Crystal & Symmetry & Theory & Remark & Energy of mixing from SrPb2Te3 and SrPb2Se3 in the Immm structure [meV/atom] \\
\hline
SrPb$_2$Te$_2$Se & C2, No. 5 & mBEEF & doubtful: it includes the strain energy of another functional's geometry & 13.06 \\